Computed values

When CuRbCs4Sb2 [R-3m, no. 166] is calculated with DFT-PBEsol (remark: without LO-TO splitting), the highest zone-center phonon frequency is 238 cm-1.

When Ga5ZnLa6 [Immm, no. 71] is calculated with PET-MAD-S 1.6 (machine-learned potential) (remark: without LO-TO splitting), the highest zone-center phonon frequency is 129 cm-1.

We ran PET-OMat-S (machine-learned potential) on FeSeS [P213, no. 198] (remark: without LO-TO splitting) and found that its highest zone-center phonon frequency is 363 cm-1.

When AlZnCuPd [F-43m, no. 216] is calculated with DFT-PBEsol (remark: without LO-TO splitting), the highest zone-center phonon frequency is 269 cm-1.